DFT results

optB88-vdW predicts that Au4SnSiBi4 [No. 6] (remark: doubtful: it includes the strain energy of another functional's geometry) has an excess enthalpy over a mechanical mixture of P21/m Au2SnBi2 and P21/m Au2SiBi2 of 12.45 meV atom⁻¹.